Computed values

Within r2SCAN+rVV10, NH2 adsorbed on hydroxylated rutile SnO2(110), with 4.7 terminal OH and 4.7 bridging OH per nm² (coverage 0.78 per nm², reacted: NOH3 (with OH from the surface, on Sn)) (remark: not checked against measurements; electrons probably enter the slab's conduction band, so it's sensitive to the cell and method; depends on the slab's thickness; other products may be lower) is found to have a reactive adsorption energy E_ads vs. gas-phase adsorbate (more negative = stronger binding) of -0.60 eV.